Computed values

When scission of surface-bound Mo(CH3)Cl4 into surface-bound MoCl4 and CH3 on Mo(321) is calculated with harmonic transition-state theory on r2SCAN+rVV10//rev-vdW-DF2 (remark: the same calculation in rev-vdW-DF2 missed its lab check on barriers; only an estimate, as no saddle converged), the log10 of the forward rate constant in s⁻¹ at 200 °C is 12.1, the log10 of the forward rate constant in s⁻¹ at 300 °C is 12.2, the log10 of the forward rate constant in s⁻¹ at 400 °C is 12.3 and the log10 of the reverse rate constant in s⁻¹ at 300 °C, per site at unit coverages is -0.9.